With DFT-LDA, we obtain for the (001) surface of Pb3S2Se in Immm (6.3 Å film) a WF of 4.24 eV.
Calculations on In2Al5AsSb6 in No. 8 with PET-MAD-S 1.6 (machine-learned potential) yield an atomic volume of 29.9 A^3/atom.
With DFT (PBE), we obtain for delta-Pd2Al3(0001) in No. 164 (5.2 Å slab) a surface energy of 1.35 J/m^2.
With DFT (PBEsol), we obtain for a (010) surface slab of FeCoB2 (~8 Å thick, indexed on the ordered crystal's axes) a WF of 4.78 eV.
With DFT (PBE), we obtain for ZnZr2(1 0 1) in No. 139 (12.6 Å slab) an electronic DOS in a window of about ±0.2 eV centered on the Fermi energy of 1.111 states/eV per atom.
With PBE+D3(BJ), we obtain for a nanosheet of NiClI in No. 160 (1-layer slab) an average distance from each atom to its closest neighbor of 2.533 Å, a distance between the outermost atomic planes of 2.822 Å and an a-axis length of 3.706 Å.
With DFT (PBEsol), we obtain for a substitutional arsenic impurity at the silicon site (site 2 of 3) in CSi7 in No. 146 (1 in every 28 substituted) an electronic DOS in a window of about ±0.4 eV centered on the Fermi energy of 0.216 states/eV per atom.
Calculations on the (010) surface of PbGeO4 in Cmmm (13.7 Å film) with r2SCAN meta-GGA yield an ionization potential of 7.75 eV.
Calculations on a substitutional aluminum impurity at the mercury site in a sheet of HgSO4 (1 in every 4 substituted) with MS2 (remark: doubtful: it includes the strain energy of another functional's geometry) yield an energy of substitution of -5.20 eV.
Calculations on ScVNO(11-20) in No. 160 (9.0 Å slab) with DFT (PBE) (remark: doubtful: it includes the strain energy of another functional's geometry) yield a surface energy of 2.03 J/m^2.
Calculations on Si3Ge5 in No. 215 with GFN1-xTB (tight binding) yield a Voigt–Reuss–Hill shear modulus of 37.82 GPa, a Hill-averaged Young's modulus of 96.95 GPa, a ΔE_mix vs. Fd-3m Si and Fd-3m Ge of -46.91 meV atom⁻¹, a Poisson's ratio (Hill) of 0.282, an empirical-model Hv of 5.711 GPa and a longitudinal wave velocity of the polycrystalline aggregate of 5.603 km s⁻¹.
Calculations on Ir substituting for Fe in pyrite FeS2 in Pa-3 (1 in 8) with DFT (PBE) yield an a-axis length of 5.441 Å, a doped-site bond distance d_avg, averaged over the 6 nearest neighbours of 2.348 Å and a relative change in mean atomic volume of 2.046 %.